[r2SCAN+rVV10] hydroxylated α-cristobalite SiO2(101) (single silanols, 4.9 OH/nm²), band of the bend of OH bonded to Si (mixed with the Si-O stretch of OH bonded to Si; motion of the slab's own bonds; the lower in wavenumber of 2 such; one mode per cell) at the reacting site after the step O-H* + Hf(MeCp)2Me(OMe) → O-Hf(MeCp)Me(OMe)* + MeCpH, in-plane cell area of 1.6 nm² (remark: such values missed their lab check in r2SCAN+rVV10; the product may have lower forms): band position (harmonic approximation) = 977 cm⁻¹